Simulation summary

[GGA-PBEsol] tetragonal LiAsSe2 (P4/mmm): mean Fermi velocity = 3.487 10⁵ m/s, energy relative to the Cc structure = 71.03 meV/atom
[GGA-PBEsol] TiC (Fm-3m), on the lattice of HfC: elastic constant C44 = 134.6 GPa, Poisson's ratio (Hill average) = 0.123, longitudinal speed of sound in a polycrystal = 7.478 km/s, transverse speed of sound in a polycrystal = 4.904 km/s, elastic Debye temperature = 692.6 K; vs lab value: unstrained TiC (cubic, Fm-3m): Poisson's ratio = 0.199 (polycrystal, 293 K)
[r²SCAN] Sr2ZrHfO6 (Fm-3m): electron effective mass = 0.50 electron masses
[PET-OMat-S (machine-learned potential)] tetragonal CuMgSbBr (P4/mmm): lowest optical phonon at the zone centre (negative if imaginary) = -51.89 cm⁻¹